Simulation summary

r2SCAN meta-GGA gives Ag1 Al1 Cu2 in I-4m2 a ΔH$_f$ of -0.07 eV/atom.
HSE06 hybrid DFT gives ZrCu2Ga2 in I4/mmm a ΔH$_f$ of -0.35 eV/atom.
SevenNet-0 (machine-learned potential) gives VPt5 in Cmmm a ΔH$_f$ of -0.34 eV/atom.
DFT-LDA gives D022 TiAl$_3$ a ΔH$_f$ of -0.43 eV/atom. When it is measured, the formation enthalpy is -142.3 kJ/mol, or -0.3687 eV/atom (γ).
r2SCAN+SOC gives LaCd3Al2 in P6/mmm a ΔH$_f$ of -0.19 eV/atom.
HSE06+D3(BJ) predicts that I4 Mg1 V1 in R-3m has a ΔH$_f$ of -1.45 eV/atom.
LAK gives HgMg3Te4 in P-43m a ΔH$_f$ of -0.73 eV/atom.
PET-OMat-S (machine-learned potential) predicts that Mg1 Sc2 in Cmcm has a ΔH$_f$ of -0.04 eV/atom.
r2SCAN meta-GGA predicts that Cu1 Ga1 Se4 Si1 in I-4 has a ΔH$_f$ of -0.55 eV/atom.
DFT (PBEsol) gives Co3 Ni8 Pd1 in C2/m a ΔH$_f$ of 0.03 eV/atom.
HSE06 hybrid DFT gives Mg2YAs2 in P-3m1 a ΔH$_f$ of -1.01 eV/atom.
r2SCAN meta-GGA gives Co1 Mg1 Ni3 Sc1 in R3m a ΔH$_f$ of -0.32 eV/atom.